r²SCAN (VASP) run on AlP [F-43m], C on P's site at the intrinsic stacking fault on (111), charge -1 (remark: not checked against measurements; uncertain by about 0.005 eV from the potential step across the fault) finished: dopant segregation energy at the site closest to the fault plane, taken from the side of the polar fault with the lower dopant energy, negative values meaning segregation is favored = 0.038 eV, dopant segregation energy at the most favorable site near the fault, taken from the side of the polar fault with the lower dopant energy, negative values meaning segregation is favored = 0.016 eV
harmonic transition-state theory on optB88-vdW//rev-vdW-DF2 run on the reaction TaBr2* + H* → TaBr* + HBr* on Al-terminated Al3Ta(110) (remark: the same calculation in rev-vdW-DF2 missed its lab check on barriers) finished: log10 of the forward rate constant in site⁻¹ s⁻¹ at 200 °C and unit coverages = -6.5, log10 of the forward rate constant in site⁻¹ s⁻¹ at 300 °C and unit coverages = -3.0, log10 of the forward rate constant in site⁻¹ s⁻¹ at 400 °C and unit coverages = -0.5, log10(k_rev/s⁻¹) at 300 °C, per site at unit coverages = 12.3
r²SCAN+rVV10 run on a shorted capacitor of wurtzite Al0.67Sc0.33N (0001) on Pt(111) and under Ti-ended TiN(111), 8 cation planes thick, ordered alloy with zigzag chains of the rarer cation, fcc Pt and rock-salt TiN strained to fit the film, abrupt single-domain model, polarized away from the top interface (remark: the same calculation in HSE06 missed its lab check; the top electrode is strained by up to 5.6%) finished: electron Schottky barrier height with polarization pointing away from the interface = 0.70 eV, φ_Bn at the interface where P points from the film into the electrode = 2.25 eV, hole barrier Φ_h at the interface with negative bound polarization charge = 2.72 eV, φ_Bp at the interface where P points from the film into the electrode = 1.17 eV
transition-state theory on r²SCAN+rVV10 run on amorphous SiO2 film surface with an areal OH density of 4.1/nm², reaction [C4H9O3P]H* + HfCp(NMe2)3 → [C4H9O3P]Hf(C5H5)(NMe2)2* + HNMe2 (HfCp(NMe2)3 = (cyclopentadienyl)tris(dimethylamido)hafnium) at a full inhibitor layer of butylphosphonic acid (bound by BuPO3H2 + OH* → PC4H10O3* + H2O; 3.4 per nm²), 1.45 nm² surface unit cell, gas-phase pressure of 10 Pa (remark: not checked against measurements; from a constrained structure, not a true saddle; one patch of a glass that a learned potential made; the slab has a lower form; the top may be a constrained point on the way into the layer; with estimated vibrations) finished: log10 of the net turnover frequency in s⁻¹ at 150 °C, neglecting competing reactions = -2.9, log10 of the net turnover frequency in s⁻¹ at 250 °C, neglecting competing reactions = -3.3, log10 of the net turnover frequency in s⁻¹ at 350 °C, neglecting competing reactions = -3.6
PBE0-D3(BJ) run on gaseous CH3CH(CH3)NCHCHNH finished: permanent dipole moment = 0.91 D, highest occupied molecular orbital (HOMO) level = -7.62 eV, computed ΔE_HOMO-LUMO = 6.01 eV, E_ZPE = 387.4 kJ/mol, absolute entropy at 298 K and standard pressure = 366 J/(mol K)
optB88-vdW//rev-vdW-DF2 run on cleavage of SiH2CH2CHCH2* into CH2CHCH2* and SiH2* on PtSi(011) terminated by Si (axis convention b < a < c) (remark: the same calculation in rev-vdW-DF2 missed its lab check) finished: forward activation barrier from the adsorbed reactant = 0.77 eV
rev-vdW-DF2 run on conversion of surface-bound Me-amd and N2H4 into surface-bound HMe-amd and NH2NH on iridium (111), HMe-amd: N,N'-dimethylacetamidine, Me-amd: N,N'-dimethylacetamidinate (remark: the barrier may be too low, as DFT didn't follow the whole path) finished: r(N···H) of the scissile bond in the transition structure = 1.32 Å, N···H distance in the TS geometry (bond making) = 1.29 Å, ν_imag of the transition state (magnitude, slab frozen) = 1137 cm^-1, Bader charge on the adsorbate in the transition state (net) = -0.04 e, zero-point vibrational energy correction to the forward reaction barrier = -0.13 eV
r²SCAN with HSE06 band edges run on wurtzite AlN [P63mc], Co on Al's site (remark: a charge may not be stable; this method missed its lab check) finished: lowest stable defect charge state = -2 e
optB88-vdW//rev-vdW-DF2 run on CNC(CH3)(O)NC* → CNC(CH3)NC* + O* on Ni(111) (remark: not checked against measurements) finished: Δ_rE for separately adsorbed species = -1.38 eV
DFT-r2SCAN run on amorphous In-Ga mixed oxide with a molar In-to-Ga ratio of 1:2, In atom (bonded to 5 O; 3.31 Å from the defect) at an O vacancy (charge 0; the missing O was bonded to 1 In and 2 Ga; nearest metals Ga at 1.6 Å, Ga at 1.7 Å, In at 2.2 Å, In at 3.3 Å and Ga at 3.5 Å) (remark: such values missed their lab check, which had only other elements; a learned potential made the glass) finished: nuclear quadrupole interaction constant C_Q(¹¹⁵In) = -182 MHz, electric field gradient asymmetry parameter = 0.51
detailed balance with unit sticking on optB88-vdW//rev-vdW-DF2 run on CH3OH adsorbed on Mo(110) (remark: the same calculation in rev-vdW-DF2 missed its lab check on binding energies) finished: lg(k_des/s⁻¹) at T = 200 °C = 7.4, lg(k_des/s⁻¹) at T = 300 °C = 8.8, lg(k_des/s⁻¹) at T = 400 °C = 9.8
HSE06 on r²SCAN geometries run on amorphous Ga-Zn oxide (Ga:Zn = 1:2), Zn atom (bonded to 4 O; 3.92 Å from the defect) at an O vacancy holding two H (charge 0; as two H on metals; the missing O was bonded to 2 Ga and 1 Zn; nearest metals Ga at 1.8 Å, Zn at 2.0 Å, Zn at 2.5 Å, Zn at 2.6 Å and Zn at 3.5 Å) (remark: such values missed their lab check; a learned potential made the glass; includes a lasting rearrangement of the glass; the sign means little, as η is near 1) finished: ⁶⁷Zn quadrupole coupling C_Q (eQV_zz/h) = -23.2 MHz
r²SCAN+rVV10 run on one Co atom on suspended single-layer 1H-MoSe2 with one O substituting for Se on the upper side, deposited from above, final relaxed position (remark: this method missed its lab check) finished: vertical displacement from the sheet midplane, upward positive = 2.57 Å
r²SCAN with half a core hole run on amorphous InGaZnO4, O atom (neighbours Zn at 1.99 Å (which has 4 O), In at 2.01 Å (5 O), In at 2.18 Å (6 O); 3.32 Å from the defect) at an O vacancy (charge 0; the missing O was bonded to 1 In and 3 Zn; nearest metals Zn at 1.6 Å, In at 1.7 Å, Zn at 1.8 Å, Zn at 2.8 Å and Zn at 3.3 Å), broadened by 1 eV, energy scale aligned to the experimental peak of ZnO (remark: not checked against measurements; a learned potential made the glass; includes a lasting rearrangement of the glass) finished: absolute height of the 1st of 4 peaks in the oxygen K-edge absorption spectrum = 1.11 Mb, absolute height of the 2nd of 4 peaks in the oxygen K-edge absorption spectrum = 0.75 Mb, absolute height of the 3rd of 4 oxygen K-edge absorption peaks = 0.73 Mb, O K-edge NEXAFS peak height (absolute cross section, 4th of 4 peaks) = 0.68 Mb
HSE06-D3(BJ)//r²SCAN+rVV10 with a ωB97M-V cluster correction run on slab of Si(110) whose top-layer atoms are each capped with one H, etch step (*Si)(*SiH)SiF2 + HF(g) + NH3(g) → (*Si)SiF3 + *SiH2 + NH3(g) (HF breaking the Si-Si chain bond, with NH3 as the proton's relay; once the site has reacted with 1 HF), periodic slab with a lateral area of 1.25 nm² (remark: r2SCAN+rVV10 missed its lab check on barriers) finished: activation barrier (from an intermediate) = 0.82 eV, transition state energy E_TS referenced to the free reactants = 0.03 eV, E_a,rev (from adsorbed products) = 1.23 eV, overall activation barrier including desorption (largest uphill energy difference from any state to a later one) = 0.90 eV
ωB97M-V//ωB97X-D3(BJ) run on the gas-phase dissociation LaS⁻ → La⁻ + S (remark: not checked against measurements; an atom's spin-orbit lowering may be too small) finished: dissociation energy at 0 K = 6.76 eV
DFT-r2SCAN run on amorphous In-Zn mixed oxide with a molar In-to-Zn ratio of 1:5, O atom (bonded to 1 In and 3 Zn; 3.64 Å from the defect) at an O vacancy (charge +2; the missing O was bonded to 4 Zn; nearest metals Zn at 2.0 Å, Zn at 2.4 Å, Zn at 2.4 Å, Zn at 2.5 Å and Zn at 3.2 Å) (remark: not checked against measurements; a learned potential made the glass; includes a lasting rearrangement of the glass; without the cell's charged background, about 0.2 eV higher per unit of positive charge; with the core hole its sign may differ) finished: initial-state ΔBE(O 1s) vs. the O mean in the defect-free film = 0.22 eV, defect-induced initial-state shift in the O 1s binding energy of the same atom = 0.21 eV
DFT-PBEsol run on asymmetric Σ3 (44-5)/(-2-27) tilt boundary about [1-10] in face-centred cubic aluminum (remark: the same calculation in r2SCAN missed its lab check) finished: excess energy of the grain boundary per unit area = 0.421 J m⁻²
HISS run on β-Si3N4, Ir incorporated on the Si sublattice, net magnetization 2 μB (q = -1), 1 μB (q = -2) (remark: the spin is unsure) finished: mass-weighted atomic displacement between the relaxed -1 and -2 charge states = 3.36 amu^½ Å, largest atomic displacement between the -1 and -2 charge states = 0.30 Å
r²SCAN+rVV10 run on bare Pt(111), reaction SiMe3(NMe2) → SiMe3* + NMe2* (SiMe3(NMe2) = (dimethylamino)trimethylsilane), 1.07 nm² cell (remark: this method missed its lab check on barriers; its electronic state is in doubt) finished: reaction barrier from the adsorbed state = 0.98 eV, ΔE_TS (vs. separated reactants) = -0.57 eV
harmonic transition-state theory on optB88-vdW//rev-vdW-DF2 run on SiO* dissociation to O* and Si* on γ-TiAl(110) with Al termination (remark: the same calculation in rev-vdW-DF2 missed its lab check on barriers; the saddle has no imaginary mode on a rigid slab) finished: lg(k_fwd/s⁻¹) at 200 °C = 12.4, lg(k_fwd/s⁻¹) at 300 °C = 12.5, lg(k_fwd/s⁻¹) at 400 °C = 12.6, log10(k_rev/s⁻¹) at 300 °C, per site at unit coverages = 7.2, log10 of the reaction probability per incident gas molecule at 300 °C = 0.0
HISS run on near-interface V_O at the 4H-SiC(0001)/Al2O3 interface, 0.5 Å into the amorphous Al2O3 from interface 2, the C face, (000-1), of 4H-SiC against Al2O3, at a site bonded to 1 Al + 1 C (remark: one site in one model; one charge is only metastable; a lower structure may be missing; the same calculation in HSE06 missed its lab check) finished: thermodynamic transition level ε(+2/+1) relative to the 4H-SiC valence band maximum = -0.32 eV
LAK on r²SCAN geometries run on a-InGaZnO (In:Ga:Zn = 3:1:1), Ga atom (bonded to 4 O at 1.79 to 1.90 Å) (the higher in coupling of 2 such), pristine, quenched model 4 (remark: such values missed their lab check; a learned potential made the glass) finished: NQCC C_Q for Ga-71 = 19.3 MHz
r²SCAN+rVV10 run on rearranged hydroxyl-terminated (OH) hexagonal La2O3(0001) slab after HCl adsorption at 1.7 molecules nm⁻², lateral cell area of 1.20 nm² (remark: a rebuilt layer, which a real surface needn't reach) finished: avg. Bader partial charge prior to modification, surface O binding 1 added H = -1.38 e, average Bader charge on surface O atoms with 1 added H, after surface modification = -1.36 e, initial mean bond distance to back-bonded La neighbors, intact bonds, for surface O that takes up 1 added H = 2.553 Å, final mean length of surviving O–La back bonds at surface O coordinated by 1 added H = 2.590 Å